Simulation summary

- PbSi6C7 (I-4m2): mBJ hole effective mass (harmonic mean over directions) 0.801 m_0
- rubidium lithium cadmium telluride (RbLiCdTe2) (No. 119): DFT (PBEsol) hole effective mass (harmonic mean over directions) 0.372 m_0, polycrystalline shear modulus in the Voigt-Reuss-Hill approximation 10.55 GPa, VRH Young's modulus 27.01 GPa, elastic stiffness coefficient c11 46.67 GPa, elastic stiffness coefficient c12 7.15 GPa
- sodium lithium vanadium sulfide (NaLiV2S4) (No. 164): TASK hole effective mass (harmonic mean over directions) 1.051 m_0
- ScAlWO6 (P-31c): vdW-DF3-opt1 hole effective mass (harmonic mean over directions) 0.915 m_0
- sodium barium phosphide (NaBaP) (No. 129): r2SCAN meta-GGA hole effective mass (harmonic mean over directions) 0.419 m_0
- silver manganese aluminum telluride (AgMnAlTe3) (No. 8): DFT (PBEsol) (remark: not the ground state; doubtful: the gap is so narrow that the bands may be inverted) hole effective mass (harmonic mean over directions) 0.172 m_0
- Na2InBiCl6 (R3): DFT (PBEsol) hole effective mass (harmonic mean over directions) 1.159 m_0, polycrystalline shear modulus in the Voigt-Reuss-Hill approximation 5.69 GPa, VRH Young's modulus 15.47 GPa, elastic stiffness coefficient c11 26.16 GPa, elastic stiffness coefficient c12 16.71 GPa
- Br1 Cs1 F2 (No. 58): r2SCAN meta-GGA hole effective mass (harmonic mean over directions) 3.096 m_0, maximum zone-centre vibrational frequency of the computational cell 449.1 cm⁻¹
- Al1 H3 Na3 Sb3 Sc2 (No. 146): r2SCAN+SOC hole effective mass (harmonic mean over directions) 0.842 m_0
- Mg2Cd4S3Se3 (P2/m): r2SCAN meta-GGA (remark: doubtful) hole effective mass (harmonic mean over directions) 0.373 m_0
- Pb4O2F2IBr (Cmm2): DFT (PBEsol) hole effective mass (harmonic mean over directions) 1.278 m_0, polycrystalline shear modulus in the Voigt-Reuss-Hill approximation 17.06 GPa, VRH Young's modulus 44.25 GPa, maximum zone-centre vibrational frequency of the computational cell 427.8 cm⁻¹, energy relative to the composition-weighted average of Pb2OFI and Pb2OFBr in their Cmme forms 4.018 meV atom⁻¹, VRH Poisson's ratio 0.297
- Zn6HfO8 (Fm-3m): r2SCAN+D3(BJ) hole effective mass (harmonic mean over directions) 0.862 m_0
- lanthanum yttrium aluminum oxide (La2YAlO6) (No. 148): DFT (PBEsol) hole effective mass (harmonic mean over directions) 1.396 m_0, polycrystalline shear modulus in the Voigt-Reuss-Hill approximation 51.52 GPa, VRH Young's modulus 139.1 GPa, elastic stiffness coefficient c11 270.4 GPa, elastic stiffness coefficient c12 119.3 GPa
- Au1 Cs5 O1 S1 Se1 (No. 99): r2SCAN+D4 (remark: doubtful) hole effective mass (harmonic mean over directions) 2.195 m_0
- gallium antimonate (GaSbO4) (No. 14): r2SCAN meta-GGA hole effective mass (harmonic mean over directions) 1.429 m_0
- CsRb2ReO4 (I-4): r2SCAN meta-GGA hole effective mass (harmonic mean over directions) 3.939 m_0
- Au3 Cs3 F3 K1 Rb2 (No. 8): DFT (PBEsol) (remark: doubtful) hole effective mass (harmonic mean over directions) 1.046 m_0
- sodium aluminum hydride (NaAlH4) (No. 63): DFT-LDA (remark: doubtful) hole effective mass (harmonic mean over directions) 0.990 m_0
- Ac1 Al1 Li2 S1 Se3 (No. 8): r2SCAN meta-GGA hole effective mass (harmonic mean over directions) 0.670 m_0
- indium arsenate (InAsO4) (No. 88): DFT (PBEsol) (remark: doubtful) hole effective mass (harmonic mean over directions) 2.761 m_0
- cesium potassium sodium phosphide (CsKNaP) (No. 164): r2SCAN meta-GGA (remark: doubtful) hole effective mass (harmonic mean over directions) 1.281 m_0
- Au2 S1 Se3 Si1 Sr1 (No. 1): OFR2 hole effective mass (harmonic mean over directions) 0.510 m_0
- sodium copper carbide (NaCuC2) (No. 123): SG4 hole effective mass (harmonic mean over directions) 1.613 m_0, polycrystalline shear modulus in the Voigt-Reuss-Hill approximation 22.53 GPa, VRH Young's modulus 57.74 GPa, elastic stiffness coefficient c11 39.75 GPa, elastic stiffness coefficient c12 12.10 GPa
- lead cadmium mercury selenide (PbCd2Hg2Se5) (No. 119): DFT (PBEsol) (remark: doubtful: the gap is so narrow that the bands may be inverted) hole effective mass (harmonic mean over directions) 0.117 m_0